Calculated properties

Compound; Symmetry; System; Functional; Surface energy [J/m²]
(100) orthorhombic RuHfSi surface; Pnma; 15.9 Å thick film; PBEsol; 2.85